Simulation summary

Compound, Theory, Remark, ΔE_rxn (species adsorbed separately) [eV]
reaction Ru(C6H6)* → Ru(cyclo[CCHCHCHCHCH])* + H* on Ru(10-11), RPBE//rev-vdW-DF2, this method puts whole depositions too far uphill, -0.37